r2SCAN predicts that HoFeGe2 (space group #11) has an elastic constant (C46) of -1.4 GPa.
r²SCAN+U gives Ni3PtO2(BO3)2 (space group #12) an elastic constant (C44) of 57.4 GPa, an elastic constant (C55) of 97.8 GPa, an elastic constant (C66) of 45.0 GPa, an elastic constant (C15) of -12.5 GPa, an elastic constant (C25) of -12.3 GPa and an elastic constant (C35) of 9.8 GPa.
r2SCAN predicts that Mg2Rh3In (space group #65) has an elastic constant (C44) of 90.7 GPa, an elastic constant (C55) of 91.5 GPa and an elastic constant (C66) of 57.8 GPa.
r²SCAN+rVV10 gives Si2TeSe3 (space group #8) an elastic constant (C44) of 3.9 GPa, an elastic constant (C55) of 4.5 GPa, an elastic constant (C66) of 3.1 GPa, an elastic constant (C15) of -4.9 GPa, an elastic constant (C25) of 3.9 GPa and an elastic constant (C35) of 4.0 GPa.
r2SCAN gives Y2RuCu3Ga4 (space group #115) an elastic constant (C11) of 165 GPa, an elastic constant (C12) of 79.8 GPa, an elastic constant (C13) of 93.6 GPa, an elastic constant (C33) of 166 GPa, an elastic constant (C44) of 60.8 GPa and an elastic constant (C66) of 62.3 GPa.
r²SCAN+rVV10 predicts that Fe2TaS3 (space group #11) has an elastic constant (C11) of 44.1 GPa, an elastic constant (C12) of 21.0 GPa, an elastic constant (C13) of 35.2 GPa, an elastic constant (C22) of 110 GPa, an elastic constant (C23) of 39.5 GPa and an elastic constant (C33) of 109 GPa.
r2SCAN gives cobalt monosilicide (space group #12) an elastic constant (C46) of -6.4 GPa.
r²SCAN+rVV10 predicts that tetrafluoroammonium tetrafluoroborate (space group #57) has an elastic constant (C44) of 19.8 GPa, an elastic constant (C55) of 9.1 GPa and an elastic constant (C66) of 14.5 GPa.
r2SCAN gives open-framework silicon (Si24) an elastic constant (C11) of 171 GPa, an elastic constant (C12) of 37.2 GPa, an elastic constant (C13) of 36.5 GPa, an elastic constant (C22) of 207 GPa, an elastic constant (C23) of 43.1 GPa and an elastic constant (C33) of 152 GPa.
r2SCAN predicts that SrScPuO6 (space group P-31c) has an elastic constant (C11) of 186 GPa, an elastic constant (C12) of 105 GPa, an elastic constant (C13) of 53.5 GPa, an elastic constant (C33) of 83.4 GPa, an elastic constant (C44) of 40.1 GPa and an elastic constant (C15) of 13.5 GPa.
r2SCAN gives Tl2CeF6 (space group #71) an elastic constant (C44) of 7.2 GPa, an elastic constant (C55) of 2.4 GPa and an elastic constant (C66) of 15.4 GPa.
r2SCAN gives Bi3GaO6 (space group #14) an elastic constant (C46) of -5.7 GPa.